compound  space group  system  method  result
rhombohedral bismuth  -  -  DFT (PBEsol)  electronic density of states near the Fermi level (within about 0.2 eV) 0.096 states/eV per atom
RuCoPtNi  Pmmm  on the lattice of FeCoPtNi  DFT (PBEsol)  electronic density of states near the Fermi level (within about 0.2 eV) 1.519 states/eV per atom; mean Fermi speed 2.873 10⁵ m/s; spin polarisation in the vicinity of the Fermi level -11.17 %; largest local spin magnetic moment μ_spin 1.313 Bohr magnetons
TaW2Mo2  C2/m  +1.6% biaxial strain in the (001) plane  TPSS  electronic density of states near the Fermi level (within about 0.2 eV) 0.441 states/eV per atom
L12 Fe3Pd  Pm-3m  at 3 GPa, started as Pm-3m  RPBE  electronic density of states near the Fermi level (within about 0.2 eV) 1.070 states/eV per atom; mean Fermi speed 2.870 10⁵ m/s; spin polarisation in the vicinity of the Fermi level -75.40 %; largest local spin magnetic moment μ_spin 2.715 Bohr magnetons
PbGe3  P3m1  -  DFT (PBEsol)  electronic density of states near the Fermi level (within about 0.2 eV) 0.162 states/eV per atom
Ge2SiC  Cm  -  DFT (PBEsol)  electronic density of states near the Fermi level (within about 0.2 eV) 0.083 states/eV per atom
LiPt7  Fm-3m  +1.6% uniaxial strain along [110], other dimensions held  DFT (r2SCAN)  electronic density of states near the Fermi level (within about 0.2 eV) 1.097 states/eV per atom; E(ε) − E(0) 3.954 meV atom⁻¹; tension-positive uniaxial stress 5.250 GPa
NbWS4  P-6m2  +1.6% biaxial strain in the (0001) plane  rev-vdW-DF2  electronic density of states near the Fermi level (within about 0.2 eV) 0.455 states/eV per atom; E(ε) − E(0) 7.440 meV atom⁻¹; mean in-plane stress σ∥ (positive = tensile) 4.000 GPa